DFT results

harmonic transition-state theory on optB88-vdW//rev-vdW-DF2 run on hydrogen transfer from adsorbed CH3NH2 to the Si-terminated HfSi(210) surface (b < c < a setting) to form adsorbed CH2NH2 (remark: the same calculation in rev-vdW-DF2 missed its lab check on barriers) finished: decadic logarithm of the forward rate coefficient in s⁻¹ at 200 °C = -0.5, decadic logarithm of the forward rate coefficient in s⁻¹ at 300 °C = 1.7, decadic logarithm of the forward rate coefficient in s⁻¹ at 400 °C = 3.3, log10 of the backward rate constant in site⁻¹ s⁻¹ at 300 °C and unit coverages = 8.0, log10 of the probability of reaction per surface impingement from the gas at 300 °C = -2.0
harmonic transition-state theory on r²SCAN+rVV10//rev-vdW-DF2 run on the reaction Zn(C2H5)2* → Zn(C2H5)* + C2H5* on Mo(110) precovered with 10.7 F per nm², 1.12 nm² cell (remark: the same calculation in rev-vdW-DF2 missed its lab check on clean surfaces' barriers; the layer rearranges into a higher form than its reference, and a lower one may exist; an adsorbed state may be short-lived; the layer has a lower arrangement that the search missed; no saddle, as the path falls straight to the products; may be too fast, as any rise to the separated fragments isn't counted) finished: decadic logarithm of the forward rate coefficient in s⁻¹ at 200 °C = 11.2, decadic logarithm of the forward rate coefficient in s⁻¹ at 300 °C = 11.4, decadic logarithm of the forward rate coefficient in s⁻¹ at 400 °C = 11.5